AgGa₈ in I4/mmm, no. 139 was studied in DFT (r2SCAN), where its V/N equals 17.6 Å3/atom.